Computed values

Q: What does BEEF-vdW on rev-vdW-DF2 geometries give for an ordered monolayer of the thiol C10H5F17S (R-SH → RS* + H*, R = 1H,1H,2H,2H-perfluorodecyl, H* on a surface anion) on uncoated rutile-phase TiO2(110) (remark: not checked against measurements; sensitive to the slab's thickness; a small difference, which magnifies errors)?
A: The energy change per molecule added on taking the packing density from 2.09 to 2.61 per nm² (negative if energy is released) is -0.7 eV.

Q: What does optB88-vdW on rev-vdW-DF2 geometries give for an ordered monolayer of the carboxylic acid C13H23F3O2 (R-COOH → RCOO* + ½ H2, R = 12,12,12-trifluorododecyl) on pristine Ni(111) (remark: not checked against measurements; a small difference, which magnifies errors)?
A: The energy change per molecule added on taking the packing density from 3.21 to 3.85 per nm² (negative if energy is released) is -2.4 eV and the energy change per molecule added on taking the packing density from 3.85 to 4.81 per nm² (negative if energy is released) is -2.4 eV.

Q: What does optB88-vdW on rev-vdW-DF2 geometries give for an ordered monolayer of the amine C6H7N (R-NH2 → RNH2*, R = phenyl) on bare Rh(111) (remark: not checked against measurements; a small difference, which magnifies errors; at one density or more, not every molecule is bonded to the surface)?
A: The energy change per molecule added on taking the packing density from 4.02 to 4.60 per nm² (negative if energy is released) is -1.0 eV.

Task: estimate the r²SCAN+rVV10 on rev-vdW-DF2 geometries result for an ordered monolayer of the sulfonic acid C18H38O3S (R-SO3H → RSO3* + H*, R = octadecyl, H* on a surface anion) on bare tetragonal SrTiO3(001), TiO2-ended (remark: not checked against measurements; a small difference, which magnifies errors).
Answer: energy change per molecule added on taking the packing density from 2.20 to 3.30 per nm² (negative if energy is released) -5.0 eV and energy change per molecule added on taking the packing density from 3.30 to 4.95 per nm² (negative if energy is released) -2.5 eV

Task: estimate the optB88-vdW on rev-vdW-DF2 geometries result for an ordered monolayer of the thiol C7H8S (R-SH → RS* + ½ H2, R = benzyl) on pristine Ta(110) (remark: not checked against measurements; a small difference, which magnifies errors; at one density or more, a packing with broken molecules is lower, so the layer may not last; at one density or more, a ring has leant over, and binds through its carbons).
Answer: energy change per molecule added on taking the packing density from 3.72 to 4.35 per nm² (negative if energy is released) -1.8 eV

Q: What does optB88-vdW on rev-vdW-DF2 geometries give for an ordered monolayer of the carboxylic acid C13H26O2 (R-COOH → RCOO* + H*, R = dodecyl, H* on a surface anion) on Al2O3(1-102) (α phase, clean surface) (remark: not checked against measurements; a small difference, which magnifies errors)?
A: The energy change per molecule added on taking the packing density from 2.74 to 4.11 per nm² (negative if energy is released) is -4.8 eV.

Q: What does rev-vdW-DF2 give for an ordered monolayer of the carboxylic acid C12H24O2 (R-COOH → RCOO* + ½ H2, R = undecyl) on clean RuAl(110) surface (remark: not checked against measurements; r2SCAN+rVV10's magnetism here may be an artefact; a small difference, which magnifies errors)?
A: The energy change per molecule added on taking the packing density from 3.19 to 3.99 per nm² (negative if energy is released) is -2.4 eV and the energy change per molecule added on taking the packing density from 3.99 to 5.32 per nm² (negative if energy is released) is -2.4 eV.

Task: estimate the r²SCAN+rVV10 on rev-vdW-DF2 geometries result for an ordered monolayer of the phosphonic acid C4H11O3P (R-PO(OH)2 → RPO3H* + ½ H2, R = butyl) on bare Cu(110) (remark: not checked against measurements; a thicker slab binds a little more weakly; a small difference, which magnifies errors).
Answer: energy change per molecule added on taking the packing density from 3.19 to 3.72 per nm² (negative if energy is released) -3.1 eV and energy change per molecule added on taking the packing density from 3.72 to 4.46 per nm² (negative if energy is released) -2.6 eV